At the PBEsol on HSE06 geometries level, the Al_Hf–Sn_Hf pair in monoclinic HfO2 (P21/c, #14) (charge 0, spin 1/2, about C1 symmetry, nucleus: Hf with 7 O at 2.03 to 2.28 Å, 2.28 Å from the atom with the most spin) (remark: a lower, rearranged state exists) shows a site spin magnetisation (Voronoi-cell integration) of -0.009 electrons.
According to DD-PBE0 on HSE06 geometries, the Al_Si–B_C pair in 4H-SiC (P63mc, #186) (4H polytype, charge +1, spin 1/2, on the hexagonal site of Si and the quasi-cubic site of C, about Cs symmetry, nucleus: Si with 3 C at 1.86 to 1.90 Å and 1 B at 1.96 Å, 1.96 Å from the atom with the most spin, mean of 2 alike) (remark: this charge is never the stable one; probably depends on the cell's size) has a site spin magnetisation (Voronoi-cell integration) of 0.028 electrons.
At the HSE level, the F_O–Sc_Hf pair in HfZrO4 (Pc, #7) (polar orthorhombic phase, Hf and Zr in alternate (001) planes, charge -1, spin 1/2, on the O site with 2 Hf and 1 Zr at a mean 2.11 Å, about C1 symmetry, nucleus: Zr with 7 O at 2.06 to 2.26 Å, 3.52 Å from the atom with the most spin) shows a site spin magnetisation (Voronoi-cell integration) of 0.020 electrons, a PAW-sphere s spin population of the atom of 0.004 electrons and an integrated d spin density inside the atomic PAW sphere of 0.016 electrons.
At the r²SCAN on HSE06 geometries level, the In_Si–S_Si pair in diamond cubic Si (Fd-3m, #227) (charge 0, spin 1/2, about C3v symmetry, nucleus: Si with 4 Si at 2.36 to 2.37 Å, 5.87 Å from the atom with the most spin, mean of 6 alike) (remark: probably depends on the cell's size) shows a site spin magnetisation (Voronoi-cell integration) of 0.009 electrons.
At the r²SCAN on HSE06 geometries level, Si on Ga's site next to a vacancy of Ga in zinc-blende GaP (F-43m) (charge +1, spin 3/2, about Cs symmetry, nucleus: P with 3 Ga at 2.34 to 2.37 Å, 3.92 Å from the atom with the most spin, mean of 2 alike) (remark: the ground state is unsure) shows a site spin magnetisation (Voronoi-cell integration) of 0.578 electrons.
At the r²SCAN on HSE06 geometries level, the point defect Ag_C in cubic diamond (C) (charge 0, spin 3/2, about Td symmetry, nucleus: C with 4 C at 1.52 to 1.54 Å, 5.06 Å from the atom with the most spin, mean of 12 alike) shows a site spin magnetisation (Voronoi-cell integration) of 0.009 electrons.
At the r²SCAN on HSE06 geometries level, the Ca_Zr–Vac_O pair in monoclinic ZrO2 (charge -1, spin 1/2, on the O site with 3 Zr at a mean 2.09 Å, about C1 symmetry, nucleus: Zr with 6 O at 2.04 to 2.26 Å, with the most spin) shows a site spin magnetisation (Voronoi-cell integration) of 0.337 electrons.
According to DD-PBE0 on HSE06 geometries, the C_N–Mg_Si pair in β-Si3N4 (P63/m, #176) (charge 0, spin 1/2, on the N site with 3 Si at a mean 1.73 Å, about C1 symmetry, nucleus: Si with 4 N at 1.63 to 1.99 Å, 2.9 Å from the atom with the most spin) has a site spin magnetisation (Voronoi-cell integration) of 0.020 electrons.
According to PBEsol on HSE06 geometries, the Ga_As–Vac_As pair in zinc-blende GaAs (charge 0, spin 1/2, about C1 symmetry, nucleus: Ga with 1 Ga at 2.41 Å and 3 As at 2.45 to 2.50 Å, 2.41 Å from the atom with the most spin) has a site spin magnetisation (Voronoi-cell integration) of 0.018 electrons.
According to HSE, Mn on Ga's site next to a vacancy of N in wurtzite GaN (P63mc) (charge 0, spin 5/2, about Cs symmetry, nucleus: Mn with 3 N at 2.06 Å, part of the defect and with the most spin) has a site spin magnetisation (Voronoi-cell integration) of 4.581 electrons, a PAW-sphere s spin population of the atom of 0.034 electrons, a p-projected spin magnetization within the atom's PAW sphere of 0.072 electrons and an integrated d spin density inside the atomic PAW sphere of 4.256 electrons.